Simulation summary

HgCdO2 in R-3m, O vacancy, in equilibrium with the phases into which the crystal would decompose
functional: r2SCAN with HSE06 band edges
remark: further charges may be stable
formation energy with Fermi level in mid gap: 0.69 eV

HfSiO₄ in I4₁/amd, no. 141, Naᵢ, in the growth regime where the defect forms most readily
functional: r2SCAN with HSE06 band edges
formation energy with Fermi level in mid gap: 2.31 eV

double perovskite TiZnLa₂O₆, V_La, in the growth regime where the defect forms most readily
functional: r2SCAN with HSE06 band edges
remark: further charges may be stable
formation energy with Fermi level in mid gap: 0.63 eV

Ni₃Ta₂S₈ in Pbam, no. 55, V_Ta, in the growth regime where the defect forms most readily
functional: r2SCAN with HSE06 band edges
remark: further charges may be stable
formation energy with Fermi level in mid gap: 3.11 eV